1. a-Al₂O₃ with a surface OH coverage of 7.2 per nm², reaction O-H* + MoCl5 → O-MoCl4* + HCl, 1.11 nm² cell: optB88-vdW//r²SCAN+rVV10 (remark: not checked against measurements; one patch of a glass that a learned potential made; other bonds change too; the slab has a lower form) reaction energy (from the separated reactants to the adsorbed products) -2.06 eV, reaction energy (from the separated reactants to the separated products) -1.50 eV, desorption energy of the gaseous product 0.56 eV
2. gas-phase dissociative ionization e⁻ + ZrMe3 → ZrMe2 + CH3⁺ + 2 e⁻: PBE0-D3(BJ)//ωB97X-D3(BJ) (remark: not checked against measurements; a ground state's spin is unsure) thermochemical threshold energy at 0 K 13.09 eV
3. the gas-phase dissociation As(NMe2) → As + NMe2: r²SCAN-D4//ωB97X-D3(BJ) (remark: not checked against measurements; a ground state's spin is unsure) bond dissociation energy at 0 K 2.15 eV
4. the gas-phase reaction Si(CH3)3(OC(CH3)(CHC(CH3)(O))) → Si(CH3)3(OC(CH3)(CHCO)) + CH3: a collision-limit estimate on CCSD(T)//PBE0-D3(BJ) with Lindemann falloff (remark: not checked against measurements) log10 of an upper bound on the rate constant in s⁻¹ (300 °C, in 100 Pa of N2) -12.7
5. amorphous InGaZnO₄ (a-InGaZnO₄), Zn atom (bonded to 4 O; 3.76 Å from the defect) at an O vacancy holding two H (charge 0; as two H on metals; the missing O was bonded to 1 In, 1 Ga and 1 Zn; nearest metals Ga at 1.8 Å, Zn at 2.2 Å, In at 2.3 Å, Zn at 2.8 Å and Ga at 3.6 Å): r2SCAN (remark: not checked against measurements; a learned potential made the glass; includes a lasting rearrangement of the glass; with the core hole its sign may differ) initial-state Zn 1s binding-energy shift (relative to its element's mean in the defect-free film) 0.23 eV, initial-state Zn 1s binding-energy shift (relative to the same atom without the defect) 0.21 eV
6. gaseous MoCp2(OMe)⁻, singlet, anion of: bis(cyclopentadienyl)(methoxo)molybdenum: ωB97X-D3(BJ) Hirshfeld charge on the Mo atom 0.41 e, Hirshfeld charge on each cyclopentadienyl ligand -0.49 e, Hirshfeld charge on the methoxo ligand -0.43 e
7. an O vacancy with added H near the interface of amorphous Al2O3 on bixbyite In2O3(001), 7.3 Å into the bixbyite In2O3 from interface 1: HSE06 (remark: one site in one model; the passivant doesn't stay bonded at the defect; its depth differs with its charge; not checked against measurements) binding energy (positive if bound) relative to interstitial H 7.3 Å into the bixbyite In2O3 (Fermi level at the VBM of bixbyite In2O3) -0.03 eV, binding energy (positive if bound) relative to interstitial H 7.3 Å into the bixbyite In2O3 (Fermi level at mid-gap of bixbyite In2O3) -0.03 eV
8. Si–Si bond rupture in aqueous medium with H₃PO₄ as the etching species (silicon represented by the cluster Si(OH)₃–SiH₃), 3 further explicit waters, etchant at 1 mol/L, associative path: ωB97M-V/SMD//B3LYP-D4 (remark: this method missed its lab check; the vibrations don't confirm a saddle) electronic energy of the first transition state relative to the separated reactants (Si-O forms) -18.9 kJ/mol